Simulation summary

Within DD-PBE0 on HSE06 geometries, a lithium–calcium defect pair (Li_i–Ca_Hf) in monoclinic hafnium oxide (charge 0, spin 1/2, about C1 symmetry, nucleus: Hf with 7 O at 2.07 to 2.17 Å, 2.07 Å from the atom with the most spin) (remark: this charge is never the stable one; the isotropic part lacks core polarization) is found to have an isotropic component of the ¹⁷⁷Hf hyperfine tensor of -21.4 MHz and a dipolar ¹⁷⁷Hf hyperfine coupling constant T (A∥ = a_iso + 2T) of 0.85 MHz.